Simulation summary

Calculations on Mg3SSe2 (Cc) with r2SCAN yield an E_form of -1.5 eV atom⁻¹. Calculations on CeNi2Si2 (I4/mmm) with r2SCAN yield an E_form of -0.8 eV atom⁻¹. With HSE06, we obtain for α-hafnium an E_form of 0.0 eV atom⁻¹. Calculations on Cd4In2MnTe8 (I-4m2) with r2SCAN+rVV10 yield an E_form of -0.5 eV atom⁻¹. With r2SCAN, we obtain for Al2GeSe (I-42d) an E_form of -0.4 eV atom⁻¹. With PBEsol, we obtain for La2O5Re (I4/m) an E_form of -2.9 eV atom⁻¹. With r2SCAN+rVV10, we obtain for AsCa (P-62m) an E_form of -1.3 eV atom⁻¹. With r2SCAN+rVV10, we obtain for Cs2Se4ZnZr (Fddd) an E_form of -1.4 eV atom⁻¹. With r2SCAN, we obtain for CaRh6GeBi3 (P-6m2) an E_form of -0.4 eV atom⁻¹. With r2SCANh, we obtain for O16Sn5Sr4Ti (Cm) an E_form of -2.4 eV atom⁻¹. With HSE06, we obtain for thallium(I) arsenate (P6_3) an E_form of -1.1 eV atom⁻¹. Calculations on N12NbZr23 (Pmm2) with r2SCAN yield an E_form of -1.4 eV atom⁻¹. Calculations on strontium dialuminate (C2/c) with HSE06 yield an E_form of -3.2 eV atom⁻¹. With r2SCAN+rVV10, we obtain for Ge4Hf3Sc2 (Pnma) an E_form of -0.8 eV atom⁻¹. Calculations on AuCdRb2 (R3m) with r2SCAN+rVV10 yield an E_form of -0.2 eV atom⁻¹. Calculations on AuHoS2 (P3m1) with r2SCAN+rVV10 yield an E_form of -1.4 eV atom⁻¹.